At the HSE06 level, the point defect In_Si in Pt3Si [C2/m] (1 in 8) shows an energy of substitution of 1.29 eV.
According to HSE06, the point defect Pd_Ru (site 3 of 7) in Ir5Ru7 [P3m1] (14.3% Pd) has a near-Fermi-level density of states (DOS, window half-width ≈ 0.4 eV) of 0.726 states/eV per atom.
According to EAM (force field), an Ag5Al3(11-20) slab [R3m] (7.3 Å film) has a γ_surf of 1.10 J m-2.
According to SevenNet-0 (machine-learned potential), Ca4MgTe5 [Immm] has a B_0 of 40 GPa.
At the MACE-MPA-0 (machine-learned potential) level, the neutral point defect V_O (3-fold site) in ordered Ba0.5Ca0.5RuO4 [R-3] (36-atom cell, from the pure elements) shows a formation enthalpy of 2.25 eV.
According to PBEsol, an I2RbTl(11-20) slab [R3m] (9.8 Å film) has an EA of 2.16 eV.
At the PET-OMat-S (machine-learned potential) level, CoNi3 [Imm2] shows a lowest optical phonon frequency at Γ (imaginary shown as negative) of 142.9 cm⁻¹.
At the r2SCAN+rVV10 level, the point defect Zn_Cu in CuMnNaSe2 [Cm] (1 in 6) (remark: doubtful) shows a total spin moment per cell of 0.139 μB and a maximum site-projected spin moment of 4.229 μB.
At the HSE06 level, an ordered Sn0.5Ge0.25Si0.25(110) slab [I-42d] (4.3 Å film, hydrogen-capped) shows a centre-to-centre vertical distance between the film's highest and lowest atoms other than hydrogen of 2.146 Å and a shortest distance between non-H atoms of 2.578 Å.
According to PBEsol, the neutral point defect V_Cd (next to 2 S and 2 Se) in Cd3S4Se2Zn3 [P1] (36-atom cell, from the pure elements) (remark: doubtful) has a formation enthalpy of 3.47 eV.
At the BEEF-vdW level, Li substituting for Ti in corundum-type Ti2O3 [R-3c] (1 in 16) shows an energy of substitution of -0.23 eV.
According to PBEsol, Cr4Se8Sn [R-3m] has a near-Fermi-level density of states (DOS, window half-width ≈ 0.4 eV) of 0.504 states/eV per atom, a near-E_F spin polarization of 81.24 % and a maximum site-projected spin moment of 2.795 μB.
According to r²SCAN, a NiPtSb4(110) slab [P2/m] (9.5 Å film) has a γ_surf of 0.68 J m-2.
At the rVV10 level, the point defect Bi_Sb (6-fold site) in kagome potassium vanadium antimonide (1 in 15) shows a near-Fermi-level density of states (DOS, window half-width ≈ 0.4 eV) of 0.635 states/eV per atom.
According to PBEsol, Al8Pt3Ru5 [Pm-3m] has a cell volume per atom of 13.4 Å3/atom.
According to r²SCAN, an Ag7Al3(110) slab [Pmm2] (7.1 Å film) has a γ_surf of 0.82 J m-2.
According to MACE-MPA-0 (machine-learned potential), ordered Ba2Zn0.5Hg0.5O3 [Cc] has a mixing enthalpy with respect to C2/c Ba2ZnO3 and C2/c Ba2HgO3 of 10.12 meV atom⁻¹.
At the MACE-MPA-0 (machine-learned potential) level, a neutral Ag-on-Ge antisite in AgInGeO4 [I-4] (28-atom cell, from the pure elements) shows a formation enthalpy of 7.25 eV.
According to SG4, the neutral point defect V_Sb (site 2 of 7) in AlGa6Sb7 [Cm] (42-atom cell, from the pure elements) (remark: doubtful) has a formation enthalpy of 2.41 eV.
At the PBEsol level, Cd2Si2P3As [C2] shows a B_0 of 79 GPa.
At the r²SCAN level, B2CoFe3 [Fmm2] shows a total magnetic moment per atom of 1.39 μB/atom.
According to r²SCAN, a BCCoLa(001) slab [P4/nmm] (7.7 Å film) (remark: doubtful) has a workfunction of 2.60 eV.
At the PBEsol level, Pb substituting for Sn in Sc6AlSn [P4/mmm] (1 in 4) shows a near-Fermi-level density of states (DOS, window half-width ≈ 0.4 eV) of 1.421 states/eV per atom.
According to SG4, the point defect Ta_Nb (site 1 of 2) in C4HfNb3 [Cmmm] (1 in 12) (remark: doubtful: it includes the strain energy of another functional's geometry) has an energy of substitution of -0.14 eV.
At the PBEsol level, TiNb2Sn [F-43m] shows a heat of formation of -0.20 eV/atom.
According to HSE06, In6S12Se2Te [I4/m] has a heat of formation of -0.38 eV/atom.
At the sX-LDA level, a Pb6S5Te(100) slab [C2/m] (10.4 Å film) shows an EA of 3.46 eV.
At the TM level, the point defect S_Se in Pd2Se3 [R-3c] (1 in 24) (remark: doubtful: it includes the strain energy of another functional's geometry) shows an energy of substitution of 0.07 eV.
At the PET-OMat-S (machine-learned potential) level, Co5Fe2Pd5 [C2/m] shows a Θ_D (elastic) of 361.0 K.
At the r²SCAN level, Nb3AlC2N2 [P3m1] shows a near-Fermi-level density of states (DOS, window half-width ≈ 0.4 eV) of 0.467 states/eV per atom.
At the TASK level, the (100) surface of Al3As2Sb [Pmn21] (12.4 Å film) shows an EA of 3.79 eV.
According to PBEsol, AlN5PSc2Y3 [P1] (far pair) has a binding energy E_b of the defect pair (negative for attraction) of 0.415 eV.